## ordered In₀.₂Al₀.₈P (space group I4̄), (100) facet, 13.1-Å-thick slab
HSE06 hybrid DFT results
mean nearest-neighbour (NN) spacing: 2.383 angstrom
separation of the film's two opposite outermost atomic planes: 12.29 angstrom
minimum nearest-neighbour distance: 2.331 angstrom

## ZnBa₂NAs (space group P2₁/m)
PET-MAD-S 1.6 (machine-learned potential) results
bulk elastic modulus: 46 GPa

## Cu₃Au₂Pt₂ (space group P1̄)
GGA-PBEsol results
remark: doubtful: it relaxed to a cell whose proportions differ from the given one's by over 8%
formation energy from the elements: -0.05 eV/atom

## Pt₄CoFe₅ (space group Pmmm), (110) facet, 4.3-Å-thick slab
r2SCAN meta-GGA results
magnetic moment: 2.02 μ_B/atom

## NiRu₂Y₃ (space group P4/mmm), neutral Y vacancy (14-fold site), 24 atoms/cell
GGA-PBEsol results
D(E) averaged from about 0.4 eV below to about 0.4 eV above EF: 0.871 states/eV per atom

## Ge₂Si (space group Cm), In substitutional on Ge (next to 2 Ge and 2 Si), 1 out of 24
HSE06 hybrid DFT results
calculated largest Eg near the Fermi energy: 0.409 eV
calculated energy of the lowest unoccupied state relative to the highest occupied state: 0.000 eV

## SnAgNb₄C₂ (space group P6̄m2), neutral Ag vacancy, 32-atom supercell, referenced to the pure elements
HSE06 hybrid DFT results
remark: doubtful: it includes the strain energy of another functional's geometry
defect formation enthalpy ΔHf: 1.78 eV

## ordered In₀.₁₂₅Ga₀.₆₂₅Al₀.₂₅N (space group C222), neutral In self-interstitial, 32-atom supercell, referenced to the pure elements
MS-PBEl results
remark: doubtful: it includes the strain energy of another functional's geometry
defect formation enthalpy ΔHf: 9.74 eV

## ZnCu₂Zr₂ (space group P4/mbm), Li substitutional on Zn, 1 out of 6
r2SCAN+SOC results
D(E) averaged from about 0.4 eV below to about 0.4 eV above EF: 0.851 states/eV per atom

## Ta₅HfC₆ (space group P4/mmm), neutral C vacancy (site 4 of 4), 48 atoms/cell
GGA-PBEsol results
D(E) averaged from about 0.4 eV below to about 0.4 eV above EF: 0.307 states/eV per atom

## Ca3Ag2AuPSb2 (space group Amm2)
r2SCAN meta-GGA results
formation energy from the elements: -0.80 eV/atom

## Zr₂Mg (space group C2/m), (101̄1) facet, 13.7-Å-thick slab
HSE06 hybrid DFT results
work function: 3.74 eV

## Hf3Rh2CuGaAl2 (space group Cm)
GAM results
remark: doubtful: the average over energy may be far from the value at the Fermi level itself, and can even change the other way
D(E) averaged from about 0.4 eV below to about 0.4 eV above EF: 0.424 states/eV per atom

## TiTaN (space group P4/nmm)
r2SCAN meta-GGA results
volume per atom: 12.7 Å^3/atom

## ordered GaP₀.₅As₀.₅ (space group P2₁/m), (010) facet, 13.7-Å-thick slab
HSE12 results
calculated lowest direct bandgap: 1.605 eV
measured: GaP0.5As0.5 (alloy, F-43m): smallest direct gap = 2.04 eV (polycrystal, 1e+17 carriers per cm³, 300 K, electroreflectance)

## UBC (space group Cmcm)
HSE06 hybrid DFT results
D(E) averaged from about 0.2 eV below to about 0.2 eV above EF: 0.628 states/eV per atom

## Hg₆CdTe₇ (space group Cm), Br substitutional on Te (site 6 of 7), 1 out of 21
r2SCAN meta-GGA results
remark: doubtful
energy of substitution: -0.20 eV

## ScI3 (space group R-3), sheet, 4 layers
r2SCAN+D3(BJ) results
calculated lowest direct bandgap: 2.590 eV

## ordered Sn₀.₅Si₁.₅GeC (space group Fmm2), (110) facet, 7.4-Å-thick slab
MACE-MPA-0 (machine-learned potential) results
surface energy γ: 1.21 J m-2

## AuMnO₃ (space group P2₁/m), (100) facet, 4.4-Å-thick slab
r2SCAN meta-GGA results
remark: not the ground state
maximum local spin moment: 3.386 μ_B

## ordered Cs₁.₅K₀.₂₅Na₀.₂₅S (space group I4̄2m)
DFT-LDA results
volume per atom: 37.6 Å^3/atom

## zircon VScO₄, Se substitutional on O, 1 out of 24
HSE06 hybrid DFT results
length of lattice vector a: 6.862 angstrom
c: 6.237 angstrom
average distance from the impurity site to its closest neighbour: 2.183 angstrom
relative change in volume per atom: 4.698 %

## NiIrSe₄ (space group C2/m)
rVV10 results
bulk elastic modulus: 62 GPa

## GaTi₄C₂Se (space group P6̄m2), (112̄0) facet, 4.7-Å-thick slab
GGA-PBEsol results
D(E) averaged from about 0.2 eV below to about 0.2 eV above EF: 0.766 states/eV per atom